{"compound": "AlGa2N3", "space_group": "P3m1, no. 156", "system": "V_Al^0 defect (site 2 of 2), supercell of 48 atoms", "method": "WC", "highest spin moment of any atom [μB]": 0.237}